DFT results

Calculations on the gas-phase dissociative electron attachment e⁻ + HfCl2(OiPr) → HfCl2 + OiPr⁻ with B2GP-PLYP-D3(BJ)//ωB97X-D3(BJ) (remark: not checked against measurements; spin-contaminated) yield a thermochemical threshold at 0 K of 3.71 eV. With RPA+rSE@PBEsol//r2SCAN+rVV10, we obtain for SiH4 adsorbed on a free monolayer of WSe2 (coverage 0.66 per nm², intact) (remark: not checked against measurements) an adsorbate binding energy E_b (more negative = stronger binding) of -0.17 eV. With CCSD(T)//ωB97X-D3(BJ), we obtain for the gas-phase ion-pair formation e⁻ + ZrCl(NMe2) → ZrCl⁺ + NMe2⁻ + e⁻ (remark: not checked against measurements; a ground state's spin is unsure) a thermochemical threshold at 0 K of 10.19 eV. With HSE06, we obtain for a Zn dopant on a Si site in sinoite (Si2N2O) (total magnetic moment 2 μB for q = 0 and 1 μB for q = -1, metastable configuration at q = -1) a (0/-) charge transition level above the VBM of 1.25 eV and a (0/-) charge transition level below the CBM of 5.35 eV. Calculations on one In atom on free-standing monolayer h-BN with a four-atom hole (one N and its three neighbours) whose 6 rim atoms each carry one H (at the transition state for passing through) with r2SCAN+rVV10 yield an E_def(sheet) of 0.87 eV. With HSE06 on r2SCAN geometries, we obtain for a Zn atom (bonded to 5 O at 1.94 to 2.39 Å) in non-crystalline In–Ga–Zn oxide with [In]:[Ga]:[Zn] = 3:1:2 (pristine, quenched model 1) (remark: such values missed their lab check; a learned potential made the glass) a nuclear quadrupole coupling constant C_Q of ⁶⁷Zn of -14.8 MHz. Calculations on the elementary step MoO2Br2* + SiCl3* → MoO2Br* + SiBrCl3* on Si-terminated Mo3Si(110) with r2SCAN+rVV10//rev-vdW-DF2 (remark: the same calculation in rev-vdW-DF2 missed its lab check; the top lies below the separated reactants or products) yield a reaction barrier referenced to the separately adsorbed reactants of 0.59 eV. With r2SCAN-D4//ωB97X-D3(BJ), we obtain for the gas-phase reaction e + GaCl2(NSi2H6) → NSi2H6⁺ + GaCl2⁻ + e (ion-pair formation, rearranged cation) (remark: not checked against measurements) a thermochemical threshold at 0 K of 6.72 eV.